DFT results

Compound; Symmetry; System; Method; Result
Ga5As4Bi; Cm, monoclinic; P substitutional on As (site 2 of 2), 1 in 12; PBEsol; "lattice constant a 7.067 Å; lattice constant b 20.47 Å; lattice constant c 4.059 Å; mean distance from the doped site to its 4 nearest neighbours 2.389 Å; change in volume per atom -0.810 %"
Ga5As2Sb3; Cm, monoclinic; Sn substitutional on Sb (site 2 of 3), 1 in 9; PBEsol; "lattice constant a 7.277 Å; lattice constant b 4.226 Å; lattice constant c 17.32 Å; mean distance from the doped site to its 4 nearest neighbours 2.585 Å; change in volume per atom -0.140 %"
Hf2Zr2CN3; R3m; O substituting for N (next to 6 Zr), 1 in 12; r2SCAN; "lattice constant a 3.243 Å; lattice constant c 31.85 Å; mean distance from the doped site to its 6 nearest neighbours 2.377 Å; change in volume per atom 0.090 %"
Mo2S2SeTe; P3m1; -; r2SCAN+rVV10; "lattice constant a 3.295 Å; lattice constant c 26.05 Å"
GaBNP; P-6m2, hexagonal; O substitutional on N, 25% O; PBE+D3(BJ); "lattice constant a 3.194 Å; lattice constant c 6.224 Å; mean distance from the doped site to its 3 nearest neighbours 1.919 Å; change in volume per atom -7.035 %"
Pt3PdSi4; Pm, monoclinic; -; r2SCAN; "lattice constant a 5.588 Å; lattice constant b 3.583 Å; lattice constant c 5.993 Å"
Nb4WCN4; P3m1; S substituting for C, 1 in 4; r2SCAN; "lattice constant a 2.965 Å; lattice constant c 14.50 Å; mean distance from the doped site to its 6 nearest neighbours 2.341 Å; change in volume per atom 1.839 %"
B3As2Sb; Imm2; -; LDA; "lattice constant a 3.462 Å; lattice constant b 10.39 Å; lattice constant c 4.906 Å; density 5.720 g/cm³; mean distance to the nearest neighbour 2.082 Å; shortest distance between two atoms 2.054 Å"